{"formula": "MnMg2In", "sg": "Fm-3m", "xc": "MACE-MPA-0 (machine-learned potential)", "enthalpy of formation [eV per atom]": 0.15}